[GGA-PBEsol] tetragonal WZrYbO6 (P4mm, tetragonal): density = 7.452 g/cm^3, cell length a = 3.867 Å, c-axis length = 8.108 Å, mean Zr-site bond distance (CN = 5) = 2.023 Å